Simulation summary

When an ordered monolayer of the carboxylic acid C12H22O2 (R-COOH → RCOO* + ½ H2, R = undec-10-enyl) on pristine Co(0001) (coverage 4.76 molecules nm⁻², 1 per surface cell) is calculated with BEEF-vdW on rev-vdW-DF2 geometries (remark: not checked against measurements), the energy of reaction per attached molecule starting from the unfunctionalised substrate and the gas (negative if downhill) is -1.44 eV and the WF of the uncoated surface is 5.14 eV.

When diffusion of the interstitial N along the coincidence interface of NiAl(110) with two sheets of graphene (9:20 surface unit cell match, twist angle 30°, graphene strain 0.8% and -1.2%) is calculated with RPBE+D4 (remark: the same calculation in r2SCAN missed its lab check; an idealized interface), the energy barrier to migration along [001] is 1.31 eV, the energy barrier to migration along [1-10] is 1.30 eV, the migration barrier along the easiest direction, referenced to bulk is 0.82 eV and the migration barrier in the easiest direction minus the bulk's, plus the segregation energy is -0.80 eV.

When the Sc-vacancy pair (Sc_Ga–V_N) in gallium(III) nitride (GaN) (charge -1, spin 1, about Cs symmetry, nucleus: Sc with 3 N at 2.11 to 2.13 Å, part of the defect and with the most spin) is calculated with DD-PBE0 on HSE06 geometries (remark: transition-metal guests' couplings missed their lab check; the ground state is unsure; the orbital term is left out, and may be large), the isotropic component of the ⁴⁵Sc hyperfine interaction is 2.43 MHz and the (A∥ − a_iso)/2 for the ⁴⁵Sc nucleus is -5.35 MHz.

We ran LC-ωPBE-D3(BJ)/SMD//B3LYP-D4 on the aqueous cleavage of the Si-N bond of Si(OH)3-NHSiH3 (a cluster model of silicon nitride) by HF (2 further explicit waters, etchant at 1 mol/L, associative path) (remark: this method missed its lab check) and found that its ΔG of the reactant complex vs. separated reactants (25 °C) is 21.9 kJ mol⁻¹, its relative Gibbs energy of TS1 (Si-F formation, 25 °C, separated reactants taken as zero) is 58.7 kJ mol⁻¹, its ΔG of the adduct intermediate with respect to the separate reactants at 25 °C is -10.2 kJ mol⁻¹, its G_rel(TS2) at 25 °C (Si–N bond rupture, isolated reactants = 0) is 7.9 kJ mol⁻¹ and its Gibbs energy ΔG of the post-reactive complex relative to the reactants at infinite separation (25 °C) is -28.3 kJ mol⁻¹.

When the gas-phase protolysis TiCpCl3 + HI → TiCpCl2I + HCl is calculated with r2SCAN-D4//ωB97X-D3(BJ) (remark: the same calculation in ωB97M-V missed its lab check on activation energies), the enthalpy of activation at 298 K (singlet pathway, from separated reactants) is 53.2 kJ mol⁻¹.

When the aqueous conversion of [Hf(C6H6NO6)(OH)(H2O)3] (dodecahedral, singlet, ligand bound by 1 amine N and 3 carboxyl O) to [Hf(C6H6NO6)(OH)(H2O)] (octahedral, singlet, ligand bound by 1 amine N and 3 carboxyl O) (balanced by liquid water; ligand, in any protonation state: nitrilotriacetate) is calculated with PBE0-D3(BJ)/SMD//B3LYP-D4 with no outer waters (remark: not checked against measurements), the standard Gibbs free energy change at 25 °C is 5.9 kJ mol⁻¹.

We ran LAK with a full core hole on r2SCAN geometries on an O atom (neighbours Ga at 1.93 Å (which has 4 O), In at 2.08 Å (5 O), In at 2.23 Å (6 O); 1.95 Å from the defect) at an O vacancy (charge +2; the missing O was bonded to 3 In and 1 Zn; nearest metals In at 2.1 Å, In at 2.4 Å, In at 2.7 Å, Zn at 2.8 Å and Zn at 3.4 Å) in amorphous In-Ga-Zn oxide (In:Ga:Zn = 2:1:3) (1 eV broadening, energy scale calibrated to ZnO's measured peak) (remark: such values missed their lab check; a learned potential made the glass; includes a lasting rearrangement of the glass) and found that its oxygen K-edge XAS onset (0.25 Mb cross-section threshold) is 531.13 eV, its center of gravity of the O K-edge absorption from 528 to 548 eV is 538.42 eV, its oxygen K-edge absorption peak energy (1st of 4 peaks) is 533.0 eV, its O K-edge absorption peak energy (2nd of 4 peaks) is 538.4 eV, its oxygen K-edge NEXAFS peak position (3rd peak out of 4) is 542.9 eV and its O K-edge XAS peak position (4th of 4 peaks) is 545.8 eV.

When V_O + H near the Si₄O₅N₂/Si(001) interface (4.7 Å into the a-Si₄O₅N₂ from interface 1) is calculated with DFT-r2SCAN (remark: one site in one model; not checked against measurements), the energy of the passivation reaction with respect to free H₂ molecules, for a Fermi level at the center of the Si bandgap (negative values exothermic) is -0.81 eV.

We ran DD-r2SCAN on the Al-Al pair (Al_Hf–Al_Hf) in baddeleyite-type hafnium dioxide (total magnetization (μB): 2 for q = +2, 1 for q = +1) (remark: the same atoms are lower as another defect; such values missed their lab check) and found that its effective harmonic phonon energy of the q = +2 potential energy curve in the +2/+1 configuration coordinate diagram is 32 meV, its energy released on relaxing charge state +1 from the equilibrium geometry of charge state +2 to its own is 1.56 eV, its mean number of phonons emitted (Huang–Rhys factor) on relaxing in charge state +1 from the charge +2 geometry is 44, its effective harmonic phonon energy of the q = +1 potential energy curve in the +2/+1 configuration coordinate diagram is 32 meV and its emission FWHM at 0 K for electron capture in charge state +2 is 0.55 eV.

We ran DFT-HSE06 on polar orthorhombic (Pca21) Hf0.5Zr0.5O2 with Ho on 12.5% of the cation sites and compensating vacancies on 3.12% of the O sites (stress-free, one quasi-random Hf14Zr14Ho4O62 cell, single domain, axis 1 the long one and 3 along the polarization as counted from fluorite) (remark: not checked against measurements; functionals disagree widely) and found that its piezoelectric tensor component e33 is -0.47 C/m2.

We ran PBEsol on HSE06 geometries on the F-F pair (F_O–F_O) in zircon-type hafnium orthosilicate (charge +1, spin 1/2, about C2 symmetry, nucleus: Si with 2 O at 1.63 Å and 2 F at 1.79 Å, with the most spin) (remark: this charge is never the stable one; the isotropic part lacks core polarization) and found that its isotropic hyperfine interaction with the ²⁹Si nucleus is -1302 MHz and its anisotropic ²⁹Si hyperfine constant b (A∥ = a + 2b) is -47.6 MHz.

We ran rev-vdW-DF2 on the reaction TaH(NH3)Cp2* → TaH(NH2)Cp2* + H* on N-terminated ε-TaN(10-11) (remark: this method puts whole depositions too far uphill; an adsorbate's ring lies on the surface, and has nearly left its metal) and found that its ΔE_rxn (species adsorbed separately) is -1.52 eV.

We ran DFT-r2SCAN on In segregated at the Σ5 (310)[001] symmetric tilt grain boundary in fcc Rh (1 solute atom per 0.91 nm²) (remark: only its sign was checked against measurements) and found that its Rice-Wang ΔW_sep per solute, no solute migration to a better surface site after cleavage (< 0 embrittling) is -0.66 eV and its ΔW_sep (solute at its as-cleaved surface site) is -0.12 J/m².

When a surface O atom (bonded to H and Si; donating an H bond to O; 1.2 Å below the adsorbate-free surface's top heavy atom) beside reacted H2O (split into CH4O (with CH3 from the slab, with no bond to the surface) and H (on O)) on (101) surface of α-cristobalite SiO₂ with OCH₃ at a coverage of 4.9 nm⁻² (surface coverage 0.61 nm⁻²) is calculated with r2SCAN on r2SCAN+rVV10 geometries (remark: other products may be lower), the ground-state QTAIM charge of O is -1.49 e and the q_Bader(O) with the core hole (hole charge included) is -0.88 e.

We ran DFT-HSE06 on the complex formed by substitutional Au and the vanadium interstitial in elemental silicon (Si) (charge +2, spin 1, about C2v symmetry, nucleus: Si with 4 Si at 2.35 to 2.41 Å and 1 V at 2.75 Å, 2.75 Å from the atom with the most spin) (remark: the isotropic part lacks core polarization) and found that its smallest-magnitude principal value of the ²⁹Si hyperfine tensor is 4.40 MHz, its ²⁹Si A-tensor principal component of second-largest magnitude is 5.38 MHz and its largest-magnitude principal component of A(²⁹Si) is -8.86 MHz.

When a shorted capacitor of wurtzite Al0.67Sc0.33N (0001) between Pt(111) electrodes (8 cation planes thick, ordered alloy with zigzag chains of the rarer cation, fcc Pt strained to fit the film, abrupt single-domain model, with Mo in place of the metal of the electrode's first plane at its top interface, polarized toward the top interface, planes counted from the interface that the polarization points away from) is calculated with r2SCAN+rVV10 (remark: not checked against measurements; an electrode reconstructed), the average Bader charge of the cations in cation plane 7 is 2.23 e and the average Bader charge of the cations in cation plane 8 is 2.01 e.

We ran PBEsol (partly with r2SCAN force constants) + T-matrix on the Al interstitial (Alᵢ) in cubic boron monophosphide (net charge: +2, unpaired electrons: 1) (remark: not checked against measurements; leaves out scattering by the defect's spin or reorientation; from a small supercell, whose images affect the defect strongly; sensitive to a small gap between the defect's levels) and found that its lowest phonon scattering resonance frequency (sharp or broad) from phase-shift analysis is 9.0 THz.

When substitutional Au on the Bi site (Au_Bi) in Aurivillius-phase SBT (space group Cmc2₁) is calculated with r2SCAN with HSE06 band edges, the no-phonon line energy for hole trapping by the defect in charge state -2 is 2.41 eV, the Franck–Condon shift for hole capture at charge -2 is 1.44 eV and the ΔEb (classical, nonradiative hole capture, q = -2) is 0.16 eV.

When near-interface H interstitial in Al₂O₃/Ge(001) (0.7 Å into the amorphous Al2O3 from interface 1, the upper (001) face of Ge against Al2O3, bonded to 1 O at charge +1, bonded to 1 O at charge -1) is calculated with DFT-HSE06 (remark: one site in one model; one charge is only metastable; includes a wider rearrangement of the stack; the H stays a proton, with its electrons on the stack's own atoms; its depth differs with its charge; this method missed its lab check; includes rebonding), the vertical (Franck–Condon) transition level from charge state 0 to +1, above EV of Ge is -0.20 eV, the reorganization energy in the final charge state, q = 0 → +1 is 2.10 eV and the ΔQ (+1/0) is 14.9 amu^½ Å.

We ran HISS on substitutional Co on the Zn site (Co_Zn) in zinc telluride (ZnTe) (total magnetization (μB): 3 for q = 0, 2 for q = -1) and found that its ΔQ (0/-1) is 2.55 amu^½ Å and its largest shift in atomic position between the relaxed 0 and -1 charge states is 0.12 Å.

When a V_O+2F defect near the interface of Al₂O₃ on GaAs(001) with an Ga-terminated surface (0.1 Å into the amorphous Al2O3 from interface 1, the upper cation-terminated (001) face of GaAs against Al2O3) is calculated with DFT-HSE06 (remark: one site in one model; shallow levels aren't counted), the stable charge state across the GaAs band gap is 0.00 e.

When a Zn atom (bonded to 4 O; 2.88 Å from the defect) at interstitial H (charge +1; as a hydroxyl; nearest metals Zn at 2.3 Å, Zn at 2.4 Å, In at 2.7 Å, Zn at 2.9 Å and In at 2.9 Å) in a-In-Zn-O (cation ratio In:Zn = 2:1) is calculated with LAK on r2SCAN geometries (remark: such values missed their lab check; a learned potential made the glass), the nuclear quadrupole coupling constant C_Q of ⁶⁷Zn is -21.7 MHz.

When a Ga atom (neighbours O at 1.91, 1.93, 1.94, 2.03, 2.09 and 2.20 Å; nearest metal Ga at 2.78 Å; 3.76 Å from the defect) at an O vacancy (charge +2; the missing O was bonded to 3 Ga; nearest metals Ga at 1.9 Å, Ga at 2.2 Å, Ga at 2.6 Å, In at 2.8 Å and Ga at 3.1 Å) in a-In-Ga-O (cation ratio In:Ga = 1:2) is calculated with LAK on r2SCAN geometries (remark: such values missed their lab check; a learned potential made the glass; includes a lasting rearrangement of the glass), the gallium-71 quadrupolar coupling C_Q is -18.6 MHz and the ηQ is 0.63.

We ran r2SCAN on HSE06 geometries on substitutional Ir on the Al site (Ir_Al) in α-aluminium oxide (charge -2, spin 1, about C3 symmetry, nucleus: Al with 6 O at 1.81 to 2.08 Å, 2.76 Å from the atom with the most spin, mean of 3 alike) (remark: this charge is never the stable one) and found that its ²⁷Al CQ is -2.93 MHz and its Voronoi atomic spin population ρ is 0.001 electrons.